Simulation summary

[PET-OMat-S (machine-learned potential)] Ba2IrO6 (Fm-3m), +1.5% (110) biaxial strain: volume = 16.1 Å³/atom
[HSE06] Hf4TiMo (Amm2), pressure: 2 GPa: volume = 20.2 Å³/atom
[r2SCAN] In4Si3GeO14 (R-3m): energy of formation = -2.30 eV/atom
[PBEsol] K2H4CoTe2O10 (P-1): energy of formation = -1.16 eV/atom
[GLLB-SC] Zn3SSeTe (Imm2), +1.5% uniaxial strain along [010]: computed band gap = 1.90 eV
[r2SCAN] Bi2RuAlO6 (R-3), +1% (0001) biaxial strain: computed band gap = 0.00 eV
[rSCAN] L12 VPd3, -0.5% (001) biaxial strain (remark: doubtful: the cells may be in different spin or electronic states, so their differences needn't come from the stated change): density of states within about 0.2 eV of the Fermi level = 0.902 states/eV per atom, mean Fermi velocity = 2.818 10⁵ m/s, spin polarisation near the Fermi level = 65.11 %, largest spin moment on one atom = 1.683 μB
[evGW@r2SCAN] LiAs3O8 (C2/m), +3% (001) biaxial strain: computed band gap = 4.41 eV